gaseous Ag3(C5ClF6N2)3 (C5ClF6N2 has SMILES FC(F)(F)c1n[n-]c(C(F)(F)F)c1Cl), from the crystal with space group Pbca, 8 formula units per primitive cell, an ordered model of a disordered crystal by rev-vdW-DF2 → dipole moment 0.13 D, mean Ag-N bond length 2.078 Å
gaseous MoH2CpF by ωB97X-D3(BJ) → dipole moment 3.53 D
gaseous CoH(EtCp) by ωB97X-D3(BJ) → dipole moment 1.73 D
gaseous Mn(C7H11)(CO)3 (C7H11 has SMILES C=C(C)[CH-]C(=C)C), from the crystal with space group P21/m, 2 formula units per primitive cell by rev-vdW-DF2 → dipole moment 4.57 D, lowest harmonic wavenumber 51 1/cm, mean Mn-C bond length 2.027 Å